Simulation summary

InCu2Ta (space group P4/mmm, tetragonal) by PET-OMat-S (machine-learned potential) -> mean atomic volume 15.9 A^3/atom
Au4InSb3 (space group Cmmm) by MACE-MPA-0 (machine-learned potential) -> bulk modulus K 67 GPa
NiCo4Pt (space group P3m1, trigonal) by GGA-PBEsol (remark: doubtful) -> spin-orbit-induced magnetic anisotropy energy (positive for an easy axis) 0.228 meV/atom, magnetocrystalline anisotropy energy density (positive for an easy axis) 3.200 MJ/m³
rhodochrosite (MnCO3) (space group R-3c), +1% uniaxial strain along [0001] by r²SCAN -> calculated bandgap energy 3.44 eV
VZrHf2O8 (space group P-42m, tetragonal) by r²SCAN -> mean atomic volume 10.7 A^3/atom
Al2WNb3B2 (space group P3m1, trigonal) by PBEsol+DMFT -> long-time d-shell moment in the paramagnet (maximum over sites) 0.073 μB, max. d-shell μ_inst 1.710 μB, effective mass enhancement 1.052
NbTa2ZrHfC5 (space group Imm2, orthorhombic), +3% biaxial strain in the (001) plane, other dimensions held by GGA-PBEsol -> density of electronic states g(E) within roughly 0.2 eV on either side of the Fermi level 0.325 states/eV per atom, energy difference ΔE with respect to the unstrained lattice 43.64 meV/atom, average in-plane stress (tensile positive) 18.96 GPa
TcK2FCl5 (space group I4mm, tetragonal) by r²SCAN -> a-axis lattice constant 7.071 Å, unit cell dimension c 8.908 Å, mass density 2.776 g/cm^3, nearest-neighbor distance averaged over all atoms 2.472 Å
C2H4N4 (space group P2_1/c, monoclinic), at 1 GPa by r²SCAN+D3(BJ) (remark: without LO-TO splitting) -> highest Γ-point phonon frequency 3345 cm⁻¹
Sb2S7 (space group P-1, triclinic) by HSE06+D3(BJ) -> calculated bandgap energy 1.94 eV
Zn4Pb4Se2Te3S3 (space group Pm, monoclinic), on the lattice of Pb4Sn4Se2Te3S3 by GGA-PBEsol (remark: doubtful: a control may not isolate what it is meant to, or may not be quite as described) -> harmonic mean of the directional hole effective masses 0.853 m0
GaSc3Y4O12 (space group P-1, triclinic) by GGA-PBEsol -> mean atomic volume 11.8 A^3/atom